Calculated properties

LAK on r²SCAN geometries run on In-Ga-Zn oxide (amorphous, 3:1:2 metal atomic ratio), O atom (bonded to 2 In and 2 Zn; 3.65 Å from the defect) at an O vacancy (charge +2; the missing O was bonded to 3 In and 1 Zn; nearest metals In at 2.4 Å, In at 2.5 Å, In at 2.6 Å, Zn at 2.8 Å and In at 3.5 Å) (remark: such values missed their lab check; a learned potential made the glass) finished: electric quadrupole coupling constant C_Q of the O-17 nucleus = -2.32 MHz
r²SCAN + T-matrix and Boltzmann transport run on baddeleyite-type hafnia, substitutional F impurity at the O site (F_O), threefold-coordinated O site, +1 charge state, free-carrier scattering neglected, defect concentration 1×10²⁰ cm⁻³ (remark: this method missed its lab check on dopants that give free carriers; the host's anharmonic force constants fit less well than usual) finished: average phonon-defect scattering rate at 1.5 THz due to the mass difference only = 0.00035 ns⁻¹, average phonon-defect scattering rate at 2 THz due to the mass difference only = 0.0011 ns⁻¹, average phonon-defect scattering rate at 3 THz due to the mass difference only = 0.0061 ns⁻¹, average phonon-defect scattering rate at 4 THz due to the mass difference only = 0.045 ns⁻¹, average phonon-defect scattering rate at 6 THz due to the mass difference only = 0.78 ns⁻¹, average phonon-defect scattering rate at 8 THz due to the mass difference only = 9.3 ns⁻¹
B2GP-PLYP-D3(BJ)//ωB97X-D3(BJ) run on dissociative electron attachment to gas-phase CaBr yielding Br⁻ and Ca (remark: not checked against measurements) finished: thermodynamic threshold energy at 0 K = 0.32 eV
optB88-vdW//rev-vdW-DF2 run on reaction Rh(acac)(cod)* → Rh(CH3C(O)CHC(CH2)O)(cod)* + H* on Rh(111) precovered with 3.8 NH per nm², 1.57 nm² cell, acac: acetylacetonate, cod: 1,5-cyclooctadiene (remark: the same calculation in rev-vdW-DF2 missed its lab check on clean surfaces' barriers; the barrier may be too high, as the path starts above the reactants' lowest state) finished: activation energy (Ea) relative to the adsorbed reactant state = 0.85 eV, ETS(covered) − ETS(clean), both relative to the gas phase = 1.02 eV
HSE06 ΔSCF on r²SCAN geometries run on InGaZnO4 (space group P2/m), Mg on Zn's site next to Si on Ga's site, Ga and Zn ordered in rows, charge +1, atom: Mg with 5 O at 1.96 to 2.19 Å, part of the defect (remark: such values missed their lab check, which had only other elements; the frozen core may make Mg's shifts 10 to 20% too large) finished: ΔEB(Mg 2p) relative to Mg_Zn (q = 0) = 0.54 eV
LDA on r²SCAN+rVV10 geometries run on vacuum-separated ZrO₂ (001) slab containing 4 cation planes and constructed from the non-centrosymmetric orthorhombic structure (space group Pca2_1), polar axis [001], positive face: F⁻ added, negative face: O → F, 1 each per 27 Å² (remark: not checked against measurements; rough, as the bare film leaves this phase) finished: formation energy per surface charge pair from the bare film and HF, with H₂O as byproduct (negative values are favorable) = -2.091 eV
transition-state theory on r²SCAN-D4//PBE0-D3(BJ) run on gas-phase reaction Be(NEt2)2 → BeH(NEt2) + EtN=CHMe (remark: not checked against measurements; the saddle lies below the separated products) finished: log10 of the HPL rate constant k∞ in s⁻¹ at 200 °C = -4.0, log10 of the HPL rate constant k∞ in s⁻¹ at 300 °C = -1.0, log10 of the HPL rate constant k∞ in s⁻¹ at 400 °C = 1.1
transition-state theory on rev-vdW-DF2//r²SCAN+rVV10 run on OH-terminated amorphous TiO₂ (4.1 OH nm⁻²), reaction O-H* + Hf(NMe2)4 → O-Hf(NMe2)3* + HNMe2 (Hf(NMe2)4 = tetrakis(dimethylamido)hafnium) at a full inhibitor layer of trimethoxy(propyl)silane (bound by Si(nPr)(OMe)3 + H* → SiC5H13O2* + CH4O; 2.0 per nm²), less one molecule per cell,, A = 1.46 nm², P = 10 Pa (remark: not checked against measurements; from a constrained structure, not a true saddle; one patch of a glass that a learned potential made; with estimated vibrations) finished: log10(r_net / s⁻¹) per site at 150 °C, competing reactions neglected = 1.2, log10(r_net / s⁻¹) per site at 250 °C, competing reactions neglected = -0.2, log10(r_net / s⁻¹) per site at 350 °C, competing reactions neglected = -1.1
r2SCAN meta-GGA run on wurtzite Al0.75Sc0.25N with B on 8.33% of the cation sites, (0001) film at -1% biaxial strain, one quasi-random Al32Sc12B4N48 cell (remark: not checked against measurements) finished: c-axis longitudinal acoustic velocity with piezoelectric stiffening = 9.56 km s⁻¹
ωB97X-D3(BJ) run on gaseous [(AlF3)2]⁻, doublet, rearranged, anion of: aluminium trifluoride dimer finished: zero-point energy EZP = 0.425 eV, minimum harmonic frequency ω_min = 9 cm-1, highest harmonic vibrational frequency = 843 cm-1
r2SCAN meta-GGA run on In-Ga-Zn oxide (amorphous, 4:2:3 metal atomic ratio), O atom (bonded to 1 In, 1 Ga and 1 Zn; 3.32 Å from the defect) at an O vacancy holding one H (charge -1; as H on metal; the missing O was bonded to 2 In and 1 Ga; nearest metals Ga at 1.7 Å, In at 2.1 Å, Zn at 2.7 Å, In at 3.4 Å and Zn at 3.5 Å) (remark: not checked against measurements; a learned potential made the glass; it may ionize in a larger cell; metals trap two of the electrons, and in HSE06 such forms are almost never as stable as charge +1; includes a lasting rearrangement of the glass; without the cell's charged background, about 0.2 eV higher per unit of positive charge; with the core hole its sign may differ) finished: initial-state O 1s core-level binding energy shift relative to the O average in the defect-free film = -0.01 eV, initial-state contribution to the O 1s binding energy shift, referenced to the same atom with no defect present = -0.16 eV
TASK on r²SCAN geometries run on GaN (P63mc) with O on 6.25% of the N sites (2.7×10²¹ cm⁻³), periodic array of neutral dopants, at the undoped r2SCAN lattice, no spin-orbit coupling (remark: not checked against measurements) finished: Fermi velocity relative to that of the undoped band, corrected for supercell zone folding = 1.04, Bloch spectral weight of the unfolded band at the Fermi level EF = 82 %, O band character at EF = 8.8 %, replaced-atom character of the undoped band at the Fermi surface = 4.0 %
DFT (PBEsol) run on AlN(101̄0) with 1 ML NH₂ atop surface Al and 1 ML H atop surface N (one per site), band of the bend of NH bonded to three Al (the higher in wavenumber of 2 such; one mode per cell) at the reacting site before the step N-H* + MoO2Cl2 → N-MoO2Cl* + HCl, 0.9 nm² surface cell (remark: not checked against measurements) finished: IR band intensity per simulation cell (electric field along the surface normal) = 0.0 km/mol
ωB97M-V//r²SCAN+rVV10 run on a-Si₃N₄ slab terminated by NH₂ (4.3 nm⁻²) and NH (4.3 nm⁻²), Si3H8 adsorbed, surface cell area 1.16 nm² (remark: not checked against measurements; one patch of a glass that a learned potential made; the slab has a lower form) finished: molecular adsorption energy (negative if bound) = -0.70 eV
r²SCAN+rVV10 run on Pca21-phase Hf₀.₅Zr₀.₅O₂ with lanthanum on 6.25% of its cation sites, 1.56% of its O sites vacant to compensate and a further 1.56% vacant without compensation, zero stress, single Hf₁₅Zr₁₅La₂O₆₂ SQS, single domain, axis 1 ∥ long axis, axis 3 ∥ P (fluorite reference) (remark: not checked against measurements; the gap is narrow, which makes responses unsure) finished: elastic stiffness C44 = 88 GPa, elastic stiffness C55 = 82 GPa, elastic stiffness C66 = 113 GPa
rev-vdW-DF2 run on S in place of one Si atom 4.4 Å below the Si-terminated tetragonal MoSi2(112) surface (remark: this method missed its lab check on pure metals) finished: substitution energy of S for Si (S referenced to gas-phase H₂S minus H₂, Si to solid Si) = 0.70 eV
optB88-vdW//rev-vdW-DF2 run on the reaction Ti(cyclo[CCHCHCHCH])Cl3* → TiCl3* + cyclo[CCHCHCHCH]* on Si-terminated TiSi(210) (axes b < c < a) (remark: this method puts whole depositions too far uphill; a bond is so stretched that an adsorbate may be little more than its pieces) finished: ΔEr (each adsorbed species calculated separately) = -0.07 eV
HSE06+rVV10 on r²SCAN+rVV10 geometries run on individual Mg atom on free-standing graphene with a pore-6 defect (six atoms of one ring removed) and 6 N substitutionals on the rim sites (remark: the same calculation in r2SCAN+rVV10 missed its lab check) finished: maximum binding energy over all sites, relative to the free atom (positive = bound) = 3.95 eV, energy at the global minimum site vs. adatom on the pristine sheet = -3.78 eV
DD-PBE0 on r²SCAN geometries run on interstitial metal atom, Al, in a-SiN:H with hydrogen concentration of 20 at.%, charge state q = 0, lowest-energy site per supercell, averaged over supercells (remark: not checked against measurements; the glass is a bond-switching model; an electronic state is unsure; charge or spin leaves the guest in some cells; the guest binds to a flaw of the glass in some cells) finished: incorporation energy relative to an isolated Al atom = -3.10 eV
ωB97M-V//ωB97X-D3(BJ) run on gas-phase dissociative ionization e⁻ + GaMe(NH3) → Ga(NH3)⁺ + CH3 + 2 e⁻ (remark: not checked against measurements) finished: thermodynamic threshold energy at 0 K = 7.57 eV
harmonic transition-state theory on rev-vdW-DF2 run on AlCl₂* dissociation to AlCl* + Cl* at the (111) surface of copper (remark: this method missed its lab check on barriers) finished: log10 k_fwd (s⁻¹) at 200 °C = 9.4, log10 k_fwd (s⁻¹) at 300 °C = 10.0, log10 k_fwd (s⁻¹) at 400 °C = 10.3, log10 kb (s⁻¹ per site, unit coverages) at 300 °C = 11.9
LAK run on V (space group Im-3m), r2SCAN structure finished: ballistic conductance per unit area across the (001) plane = 2.11 ×10¹⁵ S/m², ballistic conductance per unit area across the (110) plane = 2.02 ×10¹⁵ S/m², ballistic conductance per unit area across the (111) plane = 2.03 ×10¹⁵ S/m²
r²SCAN+rVV10 run on N,N'-dimethylacetamidine adsorbed on hydroxylated α-Al2O3(0001), with 15.3 bridging OH per nm², non-dissociative adsorption, θ = 0.73 nm⁻² finished: E_def,surf = 0.15 eV, adsorbate distortion energy = 0.17 eV, adsorbate-surface interaction energy E_int at the adsorbed geometry = -1.22 eV, nonlocal dispersion contribution to the adsorption energy = -0.34 eV
r2SCAN meta-GGA run on boron-doped zinc blende AlN, 2.08 at.% on the cation sublattice, cell and ions relaxed to zero stress, single Al₄₇BN₄₈ SQS cell (remark: not checked against measurements) finished: a lattice parameter = 4.355 angstrom
HSE06 (partly with r²SCAN force constants) + T-matrix run on 4H-silicon carbide, substitutional Fe impurity at the Si site (Fe_Si), polytype 4H, Si h-site, defect charge -1, spin 2S = 5 (remark: not checked against measurements; the defect's scattering is probably a little low; a weak resonance can come from the cell's size; leaves out scattering by the defect's spin or reorientation) finished: resonant frequency of phonon–defect scattering = 6.2 THz
transition-state theory on rev-vdW-DF2//r²SCAN+rVV10 run on OH-terminated amorphous SiO₂ (4.1 OH nm⁻²), RuO4 adsorbed on a full inhibitor layer of methanesulfonic acid (bound by MeSO3H + OH* → CH3SO3* + H2O; 3.4 per nm²), surface cell area 1.45 nm² (remark: not checked against measurements; one patch of a glass that a learned potential made; the slab has a lower form; with estimated vibrations) finished: Arrhenius activation energy of molecular desorption at 250 °C = 0.28 eV, log10[k_des,mol (s⁻¹)] at 150 °C = 12.0, log10[k_des,mol (s⁻¹)] at 250 °C = 12.7, log10[k_des,mol (s⁻¹)] at 350 °C = 13.1
optB88-vdW//rev-vdW-DF2 run on the reaction CHNH2* → NH2* + CH* on N/Ti-terminated TiN(100) (remark: not checked against measurements) finished: ΔEr (each adsorbed species calculated separately) = 0.18 eV
rev-vdW-DF2 run on clean (001) surface of monoclinic WO₃, ordered monolayer of the thiol C11H24S (R-SH → RS* + H*, R = undecyl, H* on a surface anion), packing density 1.84 molecules/nm², 1 per supercell (remark: this kind of calculation missed its lab check; such changes were mostly too negative; protons moved, so the layer isn't quite the equation's product) finished: change in work function after coating, taken as the vacuum-level step with band bending neglected = -1.16 eV
DFT-LDA run on Pca2₁ HfO₂ with Y on 12.5% and Ta on 12.5% of the cation sites, zero stress, single Hf₂₄Y₄Ta₄O₆₄ SQS, single domain, axis 1 ∥ long axis, axis 3 ∥ P (fluorite reference) (remark: not checked against measurements) finished: piezoelectric charge coefficient (d33) = -3.0 pm/V, piezoelectric charge coefficient (d31) = -1.8 pm/V, piezoelectric charge coefficient (d32) = -1.7 pm/V, piezoelectric charge coefficient (d15) = -1.7 pm/V, piezoelectric charge coefficient (d24) = 8.4 pm/V, effective piezoelectric coefficient d33,f of a clamped film along c = -4.22 pm/V
r²SCAN-D4//ωB97X-D3(BJ) run on the gas-phase dissociative ionization e⁻ + GeHMe → GeH⁺ + CH3 + 2 e⁻ (remark: not checked against measurements) finished: thermodynamic threshold energy at 0 K = 10.50 eV
CCSD(T)//ωB97X-D3(BJ) run on dissociative electron attachment to gas-phase AlH(NH₂)₂ yielding Al(NH₂)₂⁻ + H (remark: not checked against measurements) finished: thermodynamic threshold energy at 0 K = 2.64 eV
r²SCAN+rVV10//rev-vdW-DF2 run on surface reaction Al(CH₃)F_ads → AlF_ads + CH₃_ads over Mo(111) (remark: this method puts whole depositions too far uphill) finished: ΔEr (each adsorbed species calculated separately) = 0.00 eV